Calculations on the reaction CH3CH2OH* → CH3CH2O* + H* on Ru(0001) precovered with 3.1 Me-amd per nm² (1.59 nm² cell, Me-amd: N,N'-dimethylacetamidinate) with optB88-vdW//rev-vdW-DF2 (remark: the same calculation in rev-vdW-DF2 missed its lab check on clean surfaces' barriers; any barrier to entering the layer is left out) yield an apparent activation energy relative to the gas-phase reactant of 0.24 eV.